Calculated properties

1. HfZrO4 in Pc, Sr on Hf's site next to W on Hf's site, polar orthorhombic phase, Hf and Zr in alternate (001) planes, charge -2, spin 1, about C1 symmetry, nucleus: W with 7 O at 2.00 to 2.20 Å, part of the defect and with the most spin: r2SCAN on HSE06 geometries (remark: transition-metal guests' couplings missed their lab check; the orbital term is left out, and may be large; the isotropic part lacks core polarization; in a test radical the isotropic part was over 25% off the all-electron value) anisotropic ¹⁸³W hyperfine coupling constant b (A∥ = a + 2b) 6.88 MHz
2. yttrium-doped wurtzite Al0.67Sc0.33N (16.7% of cation sites), (0001) thin film, in-plane biaxial strain +3%, one Al24Sc16Y8N48 quasirandom supercell, homogeneous ferroelectric switching along the path through the planar h-BN-like configuration: HSE06 on r2SCAN+rVV10 geometries calculated E_gap (at the transition state) 2.10 eV
3. hydroxylated monoclinic ZrO2(-111), with 4.5 bridging OH per nm², reaction O-Zr(NMe2)3* + O → O-Zr(NMe2)2(NMeCH2)* + OH (hydrogen abstraction by a radical; following O-H* + Zr(NMe2)4 → O-Zr(NMe2)3* + HNMe2; the grafted Zr is bonded to two O of the surface), in-plane supercell area of 1.33 nm²: HSE06-D3(BJ)//r2SCAN+rVV10 (remark: not checked against measurements) energy of the separated products relative to the separated reactants -0.67 eV
4. interstitial V in amorphous Ni50Ta50, largest interstitial voids as initial sites, relaxed, arithmetic mean over sites: RPBE on r2SCAN geometries (remark: not checked against measurements; a learned potential made the glass) incorporation energy with respect to bulk V 0.65 eV, E_sol at the saddle point of the easiest hop, referenced to bulk V 1.78 eV
5. rock-salt ZrN, zirconium-vacancy-assisted migration of zirconium-site platinum, path: the lowest for long-range travel: r²SCAN (remark: not checked against measurements) migration barrier 3.27 eV, volume of migration, defined as +∂Em/∂p 3.7 Å^3, biaxial strain sensitivity of the activation energy for migration, (001) plane, tension positive, signed minimum over orientations -136 meV/%, strain derivative of the migration barrier for biaxial strain in the (001) plane (tensile positive), maximum over orientations -66 meV/%, smallest signed change in migration barrier per unit tensile strain over all orientations, uniaxial stress along [100] -62 meV/%, highest change in migration barrier per unit tensile strain over all orientations, uniaxial stress along [100] -5 meV/%
6. amorphous Si3N4 slab bearing 4.3 NH2 and 4.3 NH per square nanometer of surface, etch step (*N)2(*NH)SiF + H2O(g) → (*N)2SiF(OH)···*NH2 (H2O adding across the Si-N back bond (to *NH)), Si with F at 1.61 Å and N at 1.70, 1.78 and 1.82 Å in the initial state, 1.16 nm² per cell: r2SCAN+rVV10 (remark: one patch of a glass that a learned potential made; one site of one small amorphous model; the surface is metastable, as it has a lower form) Hirshfeld atomic charge q(N) of the reacting atom at the TS -0.27 e, Hirshfeld atomic charge q(O) of the reacting atom at the TS -0.26 e, Hirshfeld atomic charge q(H) of the reacting atom at the TS 0.10 e
7. hydrolysis of the Si–Si bond in the SiGe cluster model SiF3-Si(GeH3)3 in aqueous solution, 3 additional explicit water molecules, pure water, associative mechanism: ωB97M-V/C-PCM//B3LYP-D4 (remark: this method missed its lab check) ΔG of the reactant complex vs. separated reactants (25 °C) 30.4 kJ mol⁻¹, activation free energy ΔG‡ from the isolated reactants to TS1 at 25 °C (H transfer with formation of the Si-O bond) 56.5 kJ mol⁻¹, ΔG of the first intermediate (adduct) vs. separated reactants at 25 °C 31.5 kJ mol⁻¹, Gibbs free energy ΔG at 25 °C of the second transition state, in which the Si–Si bond breaks, referenced to infinitely separated reactants 92.5 kJ mol⁻¹, Gibbs energy of the 2nd intermediate with respect to the infinitely separated reactants at 25 °C (bond ruptured, new group attached to the centre) 85.9 kJ mol⁻¹, relative free energy of the product complex (PC) at 25 °C, with the sum of the isolated reactants set to zero -64.7 kJ mol⁻¹
8. F diffusion in bulk hcp Ru: PBEsol (remark: the same calculation in r2SCAN missed its lab check) Q (formation + migration) 1.92 eV
9. Sb on Bi's site in free-standing monolayer BiOCl: dielectric-dependent range-separated hybrid r2SCAN (remark: the defect holds the carrier little better than the perfect sheet does; no stable state was found at the charge between them; a charge is only barely stable; such values missed their lab check) (0/−2) CTL above the VBM 4.79 eV, (0/−2) CTL below the CBM 0.14 eV, charge-state transition energy E(0/-2) on the absolute vacuum scale -4.02 eV
10. layered hexagonal AlN alloyed with Ga and Lu (4.17% and 4.17% of the cation sublattice, respectively), flat layers imposed, fully relaxed Al44Ga2Lu2N48 supercell, one special quasi-random structure: HSE06 on r2SCAN+rVV10 geometries (remark: this method missed its lab check) calculated E_gap (counting any defect levels) 4.34 eV
11. amorphous Ga-Zn oxide (Ga:Zn = 2:1), O atom (neighbours Ga at 1.89 Å (which has 4 O), Ga at 1.91 Å (4 O), Ga at 1.92 Å (4 O), Zn at 2.41 Å (4 O)), defect-free, quenched sample 7, 1 eV broadening, energy scale calibrated to ZnO's measured peak: LAK with a full core hole on r2SCAN geometries (remark: such values missed their lab check; a learned potential made the glass) O K-edge absorption onset at a cross section of 0.25 Mb 533.43 eV, O K-edge XAS centroid (528–548 eV) 538.50 eV, O K-edge absorption peak energy (single peak) 535.6 eV
12. amorphous oxide with a metal composition of In:Ga:Zn = 5:1:3, In atom (bonded to 6 O; 2.62 Å from the defect) at interstitial H (charge -1; as a hydroxyl; nearest metals Zn at 2.6 Å, In at 2.6 Å, Ga at 2.6 Å, Zn at 2.6 Å and Ga at 2.7 Å): HSE06 on r2SCAN geometries (remark: such values missed their lab check, which had only other elements; a learned potential made the glass; it may ionize in a larger cell; metals trap two of the electrons, and in HSE06 such forms are almost never as stable as charge +1; includes a lasting rearrangement of the glass) nuclear quadrupole interaction constant C_Q(¹¹⁵In) 169 MHz
13. Ge(100) 2×1 with both atoms of every dimer bearing one Br, etch step (*Ge)2(*GeBr)GeBr + Br(g) → Ge-Br-Ge, with the radical bridging the two atoms whose bond has parted (Br• breaking the Ge-Ge dimer bond), surface area of 1.28 nm² per cell: RPBE//r2SCAN+rVV10 (remark: r2SCAN+rVV10 missed its lab check on barriers; a barrierless path may exist; semilocal DFT tends to lower or remove radicals' barriers; the saddle may be that of another motion; without the halogen atom's spin-orbit coupling) transition-state energy relative to the separated reactants 0.34 eV
14. amorphous In-Zn oxide (In:Zn = 5:1), O atom (neighbours In at 2.08 Å (which has 5 O), In at 2.12 Å (5 O), In at 2.15 Å (6 O); 3.88 Å from the defect) at an O vacancy (charge 0; the missing O was bonded to 3 In; nearest metals In at 1.6 Å, In at 1.7 Å, In at 2.0 Å and In at 3.8 Å), 1 eV broadening, energy scale calibrated to ZnO's measured peak: r2SCAN with a full core hole (remark: such values missed their lab check; a learned potential made the glass) O K-edge absorption onset at a cross section of 0.25 Mb 531.13 eV, O K-edge XAS centroid (528–548 eV) 538.56 eV, O K-edge XAS peak position (1st of 4 peaks) 532.6 eV, absorption peak position E_peak at the O K edge (peak 2 of 4) 535.1 eV, photon energy at the 3rd of 4 O K-edge absorption maxima 537.0 eV, location of the 4th of 4 maxima in the O K-edge absorption cross-section 544.0 eV
15. gaseous Ni(vtms)(CO)3, name: tricarbonyl(vinyltrimethylsilane)nickel: ωB97M-V//ωB97X-D3(BJ) (remark: not checked against measurements; the double hybrid and the other functionals disagree) ionisation energy (vertical) 7.52 eV, adiabatic ionization energy (AIE) 6.99 eV, adiabatic EA (anion rearranges during geometry optimization) 0.10 eV, VDE (rearranged anion) 1.15 eV
16. CCCHCHCC(ads) → CHCHCC(ads) + C2(ads) on mixed-terminated (Si/Ti) Ti5Si3(0001): harmonic transition-state theory on rev-vdW-DF2 (remark: this method missed its lab check on barriers; the program warned about an electronic state; an adsorbed atom has sunk below the surface) base-10 logarithm of the per-site reverse rate constant in s⁻¹ at 300 °C and unit coverages -14.3
17. a-Sn-Zn-O (Sn:Zn = 1:1) containing an H_i defect, sample average: HSE06 (relaxed in HSE06) (remark: a learned potential made the glass; not checked against measurements; the RPA puts such levels lower in energy) E_CBM − ε(+1/-1) for the lowest-energy site at each q (hydride only at q = -1) -1.00 eV
18. wurtzite AlN, complex formed by magnesium at the aluminum position and lithium at the aluminum position (MgAl–LiAl), charge 0, spin 3/2, about Cs symmetry, nucleus: N with 2 Al at 1.86 Å, 1 Li at 1.97 Å and 1 Mg at 2.08 Å, with the most spin: HSE06 atomic p spin population ρp (PAW sphere) 0.502 electrons
19. YSi in Cmcm, orthorhombic, Si randomly substituted for Y, 12% of Y sites, equivalent to 6.2 per 100 total lattice sites: PBEsol (remark: many defects may have changed form on relaxing) typical dNN(Y–Y) 3.50 Å, typical separation of Y from its nearest Si neighbour 2.89 Å, typical dNN(Si–Si) 2.44 Å
20. the reaction AlH3(N(CH3)3)* → AlH2(N(CH3)3)* + H* on Mo(110) precovered with 2.3 acac per nm², 1.75 nm² cell, acac: acetylacetonate: harmonic transition-state theory on optB88-vdW//rev-vdW-DF2 (remark: the same calculation in rev-vdW-DF2 missed its lab check on clean surfaces' barriers; the layer has a lower arrangement that the search missed; may be too fast, as any rise to the separated fragments isn't counted) log₁₀ of the reaction probability per gas-surface collision at 300 °C, without blocking by the layer 0.0
21. amorphous oxide with a metal composition of In:Ga:Zn = 1:4:1, Ga atom (bonded to 5 O; to 4 O without the defect; 3.81 Å from the defect) at interstitial H (charge -1; as H on metal; nearest metals Ga at 1.6 Å, Zn at 1.8 Å, Ga at 2.8 Å, Ga at 2.9 Å and Ga at 3.0 Å): HSE06 on r2SCAN geometries (remark: such values missed their lab check; a learned potential made the glass; usually not the lowest form at this charge) nuclear quadrupole coupling constant C_Q of ⁷¹Ga -21.3 MHz
22. LiF(100), ligand transfer F* + HI → I* + HF, which hands I to a top Li atom (originally bonded to 5 F), 1.18 nm² cell: ωB97M-V//r2SCAN+rVV10 (remark: not checked against measurements) adsorption energy E_ads prior to reaction, with negative values for exothermic adsorption -0.17 eV
23. amorphous oxide of Ga and Zn in the atomic ratio 1:5, Zn atom (bonded to 4 O; 3.42 Å from the defect) at an O vacancy holding two H (charge +2; as one H on metal and a hydroxyl; the missing O was bonded to 2 Ga and 1 Zn; nearest metals Ga at 1.7 Å, Zn at 2.0 Å, Ga at 2.9 Å, Zn at 3.0 Å and Ga at 3.3 Å): LAK on r2SCAN geometries (remark: such values missed their lab check; a learned potential made the glass; the sign means little, as η is near 1) ⁶⁷Zn NMR quadrupolar coupling parameter C_Q 21.7 MHz
24. (111)-oriented silicon with its outermost atoms capped 1:1 by CH3, Ru atom (in HO2Ru; bonded to H and 2 O, and to C of the surface) of reacted RuO4 (split into HORu (with H from the slab, on C) and 3 × O (on Si)), adsorbed at an areal density of 0.87/nm²: r2SCAN on r2SCAN+rVV10 geometries (remark: other products may be lower) net Bader charge of the ruthenium atom in the ground state 1.03 e
25. gaseous Ir(PH2)F5: PW6B95-D3(BJ)//ωB97X-D3(BJ) (remark: spin-contaminated; a ground state's spin is unsure; a species has a lower, rearranged form; strong spin-orbit coupling is left out) energy of the quartet relative to the doublet 2.2 kJ/mol
26. perovskite CaTiO3 with 1 Bi for Ca and 1 Na for Ca in 8 formula units, lowest arrangement found, stress-free, space group Pm: r2SCAN+rVV10 (remark: not checked against measurements) VBM O fraction 0.79, VBM Bi fraction 0.16, relative contribution of Ti orbitals to the CB edge 0.94
27. t-phase Hf0.5Zr0.5O2 (P42/nmc) with 3.12% Ba (cation-site basis) and 1.56% compensating O vacancies (O-site basis), on a (001) polar-phase template at +2% epitaxial strain, in its own energetically favored orientation, one Zr16Hf15BaO63 quasirandom configuration: r²SCAN (remark: the same calculation in r2SCAN+rVV10 missed its lab check; the tetragonal cell is distorted, and is tetragonal only on average) energy relative to the polar orthorhombic Pca2_1 film 51.3 meV per formula unit
28. NiAl in Pm-3m, Sc on Ni's site, rich limits set by the pure elements or spontaneous vacancies, ignoring other compounds: optB86b-vdW on r2SCAN geometries (remark: not checked against measurements) defect formation energy of dissolved Sc, Ni-rich chemical potentials, bulk Sc reference 2.03 eV, defect formation energy of dissolved Sc, Al-rich chemical potentials, bulk Sc reference 0.96 eV
29. aqueous oxidation of the Si-H bond of Si(CH3)3-H (a cluster model of hydrogen-rich SiC or SiCO) by peracetic acid, +3 explicit H2O, 1 M etchant, 1-step oxidation: ωB97M-V/SMD//B3LYP-D4 (remark: this method missed its lab check; probably too high, as this functional overestimates saddles with a long O-O bond) electronic energy of the transition state relative to the separated reactants (Si-O forms, H-O forms, Si-H breaks, O-O breaks and 2 H transfers) 87.3 kJ/mol
30. O-vacancy defect near the interface of an amorphous La2O3 film on amorphous SiO2, within a-SiO2, 6.0 Å beyond interface 1, first shell of 2 Si: HSE06 (remark: one site in one model; one charge is only metastable; this method missed its lab check; includes rebonding) mass-weighted structural difference between the equilibrium geometries in charge states 0 and -2 15.0 amu^½ Å
31. a-SiO2 surface at a coverage of 4.1 OH/nm², band of the bend of OH bonded to Si (the higher in wavenumber of 2 such; one mode per cell) at the reacting site before the step O-H* + HfCl4 → O-HfCl3* + HCl, in-plane cell area of 1.5 nm²: rev-vdW-DF2 (remark: not checked against measurements; one small patch, and a learned potential made the glass) infrared intensity per cell for polarization perpendicular to the surface 12 km/mol
32. SiH2I2(ads) on TiSi2(111) (C54 phase, Si-terminated, precovered with N(CH3)2 at 3.7 × 10¹⁴ cm⁻²), in-plane cell area 1.36 nm²: optB88-vdW//rev-vdW-DF2 (remark: the same calculation in rev-vdW-DF2 missed its lab check on clean surfaces; it may split as it lands) adsorption energy E_ads (negative = bound) -0.59 eV